Calculated properties

Formula & System & Functional & Remark & Core-level Zn 2p3/2 binding-energy shift (relative to the substrate's own line) [eV] \\
\hline
hydroxyl-terminated wurtzite ZnO(0001) with bridging OH at a surface density of 5.6 nm⁻² & surface Zn atom (bonded to 3 O, and to N of the adsorbate; 1.3 Å below the adsorbate-free surface's top heavy atom) beside intact adsorbed HNMe2, coverage 0.92 per nm² & PBEsol ΔSCF on r²SCAN+rVV10 geometries & the slab has an unscreened polarization field; the slab's own field lowers the top's lines by roughly 0.2 eV against the substrate's; a bond of the surface opens & 0.16 \\